Relaxed structures from a DFT study of interstitial Pt in GaN (P63mc)

They can include metastable forms, forms that only their symmetry keeps from distorting, and reference structures, such as a clean host or a free molecule. Many lattices were held, and may come from another functional. Learned potentials proposed many of the starting structures, and made any amorphous part.

A supercell with the defect (78 Ga, 78 N and 1 Pt atoms, charge +4), relaxed in r2SCAN:
157
Lattice="11.1438 -2.7574 5.1846 -1.592 -8.2721 10.3692 6.3679 -5.5148 -10.3692" pbc="T T T"
N 7.958 -6.449 -8.405
Ga 6.352 -7.334 -7.773
N 12.737 -7.363 -5.823
N 6.349 -7.307 -5.824
N 9.563 -7.327 -5.832
N 4.762 -4.571 -5.825
Ga 6.316 -9.111 -5.182
Ga 9.602 -9.131 -5.192
Ga 4.759 -6.418 -5.177
Ga 7.966 -6.432 -5.188
Ga 11.154 -6.431 -5.2
N 6.341 -3.67 -3.252
N 6.37 -9.213 -3.234
N 9.564 -9.208 -3.247
N 12.743 -9.193 -3.229
N 15.911 -9.186 -3.24
N 11.137 -6.46 -3.247
N 4.771 -6.444 -3.225
N 7.955 -6.436 -3.238
N 3.18 -3.698 -3.207
Ga 4.765 -10.1 -2.571
Ga 11.168 -10.095 -2.572
Ga 14.331 -10.113 -2.587
Ga 7.977 -10.046 -2.592
Ga 9.538 -7.355 -2.599
Ga 12.722 -7.368 -2.588
Ga 15.915 -7.364 -2.59
Ga 6.369 -7.345 -2.598
Ga 4.782 -4.617 -2.581
Ga 7.935 -4.595 -2.606
Ga 3.185 -1.958 -2.434
N 7.968 -10.145 -0.674
N 6.365 -7.357 -0.653
N 9.519 -7.388 -0.651
N 10.97 -4.688 -0.715
N 7.907 -4.601 -0.656
N 6.38 -12.881 -0.626
N 4.782 -10.12 -0.606
N 11.158 -10.107 -0.627
N 14.331 -10.111 -0.633
N 3.184 -7.362 -0.591
N 12.738 -7.337 -0.631
N 4.764 -4.601 -0.638
N 3.174 -1.855 -0.55
Ga 4.765 -11.98 -0.017
Ga 7.958 -11.949 0.041
Ga 14.327 -11.944 0.017
Ga 3.194 -9.2 -0.001
Ga 6.396 -9.185 -0.036
Ga 9.557 -9.214 -0.001
Ga 12.748 -9.192 0.015
Ga 11.101 -6.51 -0.007
Ga 14.328 -6.464 0.048
Ga 4.792 -6.432 -0.009
Ga 7.947 -6.437 -0.007
Ga 3.185 -3.705 0.033
Ga 6.339 -3.664 -0.011
Ga 9.453 -3.674 -0.012
Ga 1.583 -0.929 0.035
Ga 11.182 -11.928 0.058
N 4.784 -12.011 1.919
N 6.439 -9.173 1.906
N 9.573 -9.193 1.945
N 7.963 -6.43 1.945
N 11.149 -6.44 1.94
N 6.372 -3.668 1.942
N 9.561 -3.673 1.932
N 9.559 -14.704 1.967
N 14.331 -11.951 1.974
N 7.958 -11.946 1.973
N 11.16 -11.946 1.996
N 12.746 -9.196 1.968
N 1.564 -6.396 1.965
N 4.791 -6.426 1.96
N 3.204 -3.677 1.965
N 3.21 -9.204 2.121
Ga 4.957 -10.208 2.452
Ga 3.172 -7.26 2.479
Ga 1.576 -4.517 2.526
Ga 6.386 -12.898 2.599
Ga 9.558 -12.868 2.598
Ga 12.742 -12.873 2.615
Ga 8.004 -10.109 2.601
Ga 11.153 -10.107 2.605
Ga 14.329 -10.116 2.611
Ga 6.385 -7.351 2.591
Ga 9.538 -7.365 2.591
Ga 12.726 -7.374 2.607
Ga 4.795 -4.581 2.602
Ga 7.947 -4.599 2.589
Ga 11.073 -4.645 2.597
Ga 3.193 -1.832 2.591
Ga 6.367 -1.838 2.596
Ga 3.362 -9.294 4.308
N 4.938 -10.196 4.443
N 14.319 -15.633 4.536
N 6.375 -12.88 4.54
N 7.989 -10.103 4.546
N 6.357 -7.356 4.542
N 9.547 -7.352 4.541
N 7.959 -4.6 4.537
N 11.153 -4.581 4.515
N 1.582 -4.404 4.482
N 9.551 -12.864 4.551
N 12.744 -12.869 4.595
N 1.554 -10.091 4.565
N 11.147 -10.102 4.56
N 3.154 -7.328 4.568
N 12.729 -7.345 4.556
N 4.773 -4.614 4.555
Ga 1.55 -6.125 5.055
Ga 12.728 -14.727 5.178
Ga 4.79 -11.993 5.18
Ga 7.954 -11.944 5.165
Ga 11.126 -11.939 5.159
Ga 6.424 -9.179 5.188
Ga 9.562 -9.183 5.195
Ga 12.724 -9.179 5.17
Ga 4.816 -6.426 5.238
Ga 7.963 -6.43 5.185
Ga 11.129 -6.427 5.171
Ga 6.377 -3.682 5.191
Ga 9.541 -3.678 5.182
Pt 1.752 -8.365 5.904
N 12.727 -14.718 7.147
N 7.92 -11.936 7.116
N 11.094 -11.943 7.142
N 6.358 -9.181 7.128
N 1.62 -6.543 7.068
N 7.962 -6.434 7.136
N 11.117 -6.406 7.117
N 9.55 -9.189 7.163
N 4.799 -6.425 7.167
N 3.081 -9.129 7.308
Ga 9.473 -12.899 7.694
Ga 12.648 -12.897 7.657
Ga 4.776 -10.112 7.722
Ga 11.134 -10.107 7.743
Ga 7.949 -10.111 7.773
Ga 6.394 -7.351 7.797
Ga -0.067 -7.321 7.844
Ga 9.547 -7.342 7.776
Ga 3.293 -7.291 7.943
N 4.757 -10.096 9.686
N 7.966 -10.113 9.73
N 9.564 -7.36 9.736
N 6.376 -7.349 9.743
N 11.198 -10.144 9.768
N 3.203 -7.327 9.83
Ga 10.851 -12.071 10.237
Ga 3.191 -9.19 10.401
Ga 6.353 -9.183 10.364
Ga 9.516 -9.172 10.403
N 11.248 -11.923 12.247
N 6.362 -9.189 12.319
N 9.539 -9.187 12.34
Ga 7.932 -10.113 12.961
